Simulation summary

[LDA + Kubo-Greenwood on PBEsol geometries] tantalum metal (Ta) [Im-3m], random distribution of Ti on the Ta sublattice, 12.0 per 100 lattice sites, atoms at rest, averaged over directions (remark: spin-orbit coupling, which is left out, would probably raise it): residual electrical resistivity = 7.0 μΩ cm, specific residual resistivity of the defects ρ_0/c = 0.58 μΩ cm per % of sites
[LDA + Kubo-Greenwood on PBEsol geometries] copper dialuminide (CuAl2) [I4/mcm], random distribution of Mg on the Al sublattice, 2.9 per 100 lattice sites, or 4% of the Al sites, atoms at rest, averaged over directions: residual electrical resistivity = 6.2 μΩ cm, specific residual resistivity of the defects ρ_0/c = 2.2 μΩ cm per % of sites
[LDA + Kubo-Greenwood on PBEsol geometries] Rh [Fm-3m], randomly placed Sb atoms on Rh sites, 2.9 per 100 lattice sites, atoms at rest, averaged over directions: residual electrical resistivity = 10.9 μΩ cm, specific residual resistivity of the defects ρ_0/c = 3.8 μΩ cm per % of sites
[r2SCAN + Kubo-Greenwood on PBEsol geometries] NiAl [Pm-3m], randomly placed P atoms on Al sites, 2.8 per 100 lattice sites, or 6% of the Al sites, atoms at rest, averaged over directions: residual electrical resistivity = 7.2 μΩ cm, specific residual resistivity of the defects ρ_0/c = 2.5 μΩ cm per % of sites
[r2SCAN + Kubo-Greenwood on PBEsol geometries] scandium trialuminide (Al3Sc) [Pm-3m], random distribution of Ta on the Sc sublattice, 12.0 per 100 lattice sites, or 48% of the Sc sites, atoms at rest, averaged over directions: residual electrical resistivity = 37.2 μΩ cm, specific residual resistivity of the defects ρ_0/c = 3.1 μΩ cm per % of sites
[PBEsol + Kubo-Greenwood] Ru [P63/mmc], randomly placed Ar atoms on Ru sites, 3.1 per 100 lattice sites, atoms at rest, averaged over directions: residual electrical resistivity = 32.7 μΩ cm, specific residual resistivity of the defects ρ_0/c = 10 μΩ cm per % of sites
[PBEsol + Kubo-Greenwood] iridium (Ir) [Fm-3m], random distribution of In on the Ir sublattice, 12.0 per 100 lattice sites, atoms at rest, averaged over directions: residual electrical resistivity = 54.5 μΩ cm, specific residual resistivity of the defects ρ_0/c = 4.5 μΩ cm per % of sites
[LDA + Kubo-Greenwood on PBEsol geometries] TiSi2 [Fddd], randomly placed Zn atoms on Si sites, 6.2 per 100 lattice sites, or 9% of the Si sites, atoms at rest, averaged over directions: residual electrical resistivity = 37.3 μΩ cm, specific residual resistivity of the defects ρ_0/c = 6.0 μΩ cm per % of sites
[r2SCAN + Kubo-Greenwood on PBEsol geometries] molybdenum (Mo) [Im-3m], random distribution of F on the Mo sublattice, 12.0 per 100 lattice sites, atoms at rest, averaged over directions (remark: the lattice partly rebuilt itself on relaxing): residual electrical resistivity = 90.1 μΩ cm, specific residual resistivity of the defects ρ_0/c = 7.5 μΩ cm per % of sites
[r2SCAN + Kubo-Greenwood on PBEsol geometries] cobalt disilicide (CoSi2) [Fm-3m], randomly distributed Si vacancies, 12.1 per 100 lattice sites, or 18% of the Si sites, begun with parallel moments, atoms at rest, averaged over directions, two spin channels in parallel (remark: spin mixing could raise it; the true value may be far higher, owing to localization; the lattice partly rebuilt itself on relaxing; a cell changed shape, which a film might not allow; not fully relaxed; this functional tends to overestimate metals' moments): residual electrical resistivity = 311 μΩ cm, specific residual resistivity of the defects ρ_0/c = 26 μΩ cm per % of sites
[r2SCAN + Kubo-Greenwood on PBEsol geometries] trimolybdenum silicide (Mo3Si) [Pm-3n], nitrogen atoms inserted at random interstitial positions, 6.2 per 100 lattice sites, atoms at rest, averaged over directions (remark: not checked against measurements): residual electrical resistivity = 71.0 μΩ cm, specific residual resistivity of the defects ρ_0/c = 11 μΩ cm per % of sites